hexagonal MnMg₁₅ (space group P-6m2) | rMS-RPBEl | density of states N(E) averaged over approximately EF ± 0.4 eV: 0.399 states/eV per atom | near-EF spin polarization: -19.10 % | maximum site-projected spin moment: 4.024 Bohr magnetons
Ta₂Te₃, ultrathin sheet | r2SCAN | density of states N(E) averaged over approximately EF ± 0.4 eV: 0.404 states/eV per atom
trigonal Al₂GdSi₂ (space group P-3m1) | PBEsol | density of states N(E) averaged over approximately EF ± 0.4 eV: 0.694 states/eV per atom | near-EF spin polarization: -54.07 % | maximum site-projected spin moment: 6.962 Bohr magnetons
tetragonal Pd₆MoMg (space group P4/mmm) | PBEsol | density of states N(E) averaged over approximately EF ± 0.4 eV: 0.593 states/eV per atom
HfUN2 (space group P4/mmm) | r2SCAN | density of states N(E) averaged over approximately EF ± 0.4 eV: 0.859 states/eV per atom | Voigt–Reuss–Hill shear modulus: 138.5 GPa | Hill-averaged Young's modulus: 352.9 GPa | enthalpy of mixing ΔH_mix from the Fm-3m end members UN and HfN: 60.80 meV/atom | Poisson's ratio (Hill): 0.275 | longitudinal wave speed cL in a polycrystal: 5.575 km s⁻¹
AlB2-type YbB₂, C incorporated on the B sublattice (C_{B}), sublattice concentration 1/36 | HSE06 | density of states N(E) averaged over approximately EF ± 0.4 eV: 0.470 states/eV per atom
hexagonal ZrHfN₂ (space group P-6m2) | LDA | density of states N(E) averaged over approximately EF ± 0.4 eV: 0.260 states/eV per atom
orthorhombic Mo₃WC₄ (space group Pmn2₁) | r2SCAN | density of states N(E) averaged over approximately EF ± 0.4 eV: 0.197 states/eV per atom
monoclinic SnGa₂Y₃Ge (space group Cm) | WC | density of states N(E) averaged over approximately EF ± 0.4 eV: 0.569 states/eV per atom
Au2Cu3Zn3 (space group Pmmm), Ni substituting for Cu (next to 4 Au, 4 Cu and 4 Zn), 1 in 12 | r2SCAN+rVV10 | density of states N(E) averaged over approximately EF ± 0.4 eV: 0.292 states/eV per atom
rhombohedral YLaSbTe (space group R3m), neutral Sb vacancy (V_{Sb}), 28 atoms per supercell | HSE06 | density of states N(E) averaged over approximately EF ± 0.4 eV: 0.408 states/eV per atom
rhombohedral Ti₂Hf₃Sc₃N₈ (space group R-3m) | PBEsol | density of states N(E) averaged over approximately EF ± 0.4 eV: 0.312 states/eV per atom | enthalpy of mixing ΔH_mix from the R-3m end members Sc₃Hf₅N₈ and Sc₃Ti₅N₈: 25.38 meV/atom
TaGe2 (space group Fmmm) | LAK | density of states N(E) averaged over approximately EF ± 0.4 eV: 0.251 states/eV per atom
monoclinic W₃Si₅C₈ (space group Cm) | WC | density of states N(E) averaged over approximately EF ± 0.4 eV: 0.221 states/eV per atom
TaNb5W (space group Cm) | r2SCAN | density of states N(E) averaged over approximately EF ± 0.4 eV: 1.187 states/eV per atom | enthalpy of mixing ΔH_mix from the C2/m end members Ta₆W and Nb₆W: 3.931 meV/atom
hexagonal Sr₅As₃ (space group P6₃/mcm) | PBEsol | density of states N(E) averaged over approximately EF ± 0.4 eV: 0.271 states/eV per atom
Au3Sb (space group Pmmn) | PBEsol | density of states N(E) averaged over approximately EF ± 0.4 eV: 0.349 states/eV per atom
Ru2Co11NiZn2 (space group I4/mmm) | PBEsol | density of states N(E) averaged over approximately EF ± 0.4 eV: 1.549 states/eV per atom | near-EF spin polarization: -26.17 % | maximum site-projected spin moment: 1.428 Bohr magnetons | enthalpy of mixing ΔH_mix from the P4/mmm end members RuNi₆Zn and RuCo₆Zn: 7.568 meV/atom
Zr4GaSi (space group I422), Al substituting for Ga, 1 in 4 | PBEsol | density of states N(E) averaged over approximately EF ± 0.4 eV: 0.843 states/eV per atom
Ca2Mg3Ga (space group R-3m) | AM05 | density of states N(E) averaged over approximately EF ± 0.4 eV: 0.625 states/eV per atom
orthorhombic In₃Zn₄La₂Mg (space group C222) | r2SCAN | density of states N(E) averaged over approximately EF ± 0.4 eV: 0.363 states/eV per atom
tetragonal NiLaSiN (space group P4/nmm) | rMS-RPBEl | density of states N(E) averaged over approximately EF ± 0.4 eV: 0.447 states/eV per atom
BaZn2Bi2 (space group P-3m1) | HSE06 | density of states N(E) averaged over approximately EF ± 0.4 eV: 0.051 states/eV per atom
cubic CoMoTi₂ (space group Fm-3m), vanadium incorporated on the Ti sublattice, sublattice concentration 1/16 | PBEsol | density of states N(E) averaged over approximately EF ± 0.4 eV: 0.873 states/eV per atom
monoclinic YC₂ (space group C2/m), neutral C vacancy (V_{C}) (next to 1 C), 24 atoms per supercell | LDA | density of states N(E) averaged over approximately EF ± 0.4 eV: 0.192 states/eV per atom
monoclinic Al₅NbTi₄ (space group Cm), neutral Al vacancy (V_{Al}) (next to 5 Al and 7 Ti), 30 atoms per supercell | HSE06 | density of states N(E) averaged over approximately EF ± 0.4 eV: 0.563 states/eV per atom
tetragonal Pd₂LuSi₂ (space group I4/mmm) | rev-vdW-DF2 | density of states N(E) averaged over approximately EF ± 0.4 eV: 0.486 states/eV per atom
Mg3RhAl3Si2 (space group P31m) | BEEF-vdW | density of states N(E) averaged over approximately EF ± 0.4 eV: 0.329 states/eV per atom
IrAl3 (space group P63/mmc), Hg substituting for Al (3-fold site), 16.7% Hg | HSE06 | density of states N(E) averaged over approximately EF ± 0.4 eV: 0.135 states/eV per atom
monoclinic Zr₂Te (space group C2/m), neutral Zr vacancy (V_{Zr}) (next to 5 Te and 8 Zr), 36 atoms per supercell | r2SCAN+SOC | density of states N(E) averaged over approximately EF ± 0.4 eV: 0.737 states/eV per atom
Si7C4Ge3 (space group P1), neutral Si vacancy (site 5 of 7), 28-atom cell | LDA | density of states N(E) averaged over approximately EF ± 0.4 eV: 0.154 states/eV per atom
SrAuO2 (space group R-3m) | PBEsol | density of states N(E) averaged over approximately EF ± 0.4 eV: 1.103 states/eV per atom